Simulation summary

At the r2SCAN + SOC level, holes in WSe2 (P-6m2) (remark: The undoped crystal's own electrons and holes change the coefficient by 10 μV/K or more up to 10¹⁸ per cm³ at 900 K, and the second set's often at heavier doping and lower temperature too. Those values hang on the gap, and on giving electrons and holes the same relaxation time. r2SCAN usually makes a gap too narrow. HSE06 gives these bands a gap of 1.46 eV) shows a highest power factor over relaxation time (300 K) of 8.5 ×10¹⁰ W/(m K² s), a highest power factor over relaxation time (600 K) of 21 ×10¹⁰ W/(m K² s) and a highest power factor over relaxation time (900 K) of 34 ×10¹⁰ W/(m K² s).

At the r2SCAN + SOC level, hole carriers in Gd2S3-type scandia (Pnma, No. 62) shows a highest power factor over relaxation time (900 K) of 45 ×10¹⁰ W/(m K² s).

According to HSE06 + SOC, conduction electrons in (NH4)2SrFe(CN)6 (P2_1/c, No. 14) (remark: The electrons are so heavy that they may hop rather than move in bands, which the calculation assumes) has a highest power factor over relaxation time (600 K) of 9.1 ×10¹⁰ W/(m K² s) and a highest power factor over relaxation time (900 K) of 11 ×10¹⁰ W/(m K² s).

According to r2SCAN + SOC, hole carriers in cadmium zinc sulfide (CdZn4S5) (P3m1, No. 156) has a highest power factor over relaxation time (300 K) of 3.4 ×10¹⁰ W/(m K² s), a highest power factor over relaxation time (600 K) of 7.5 ×10¹⁰ W/(m K² s) and a highest power factor over relaxation time (900 K) of 17 ×10¹⁰ W/(m K² s).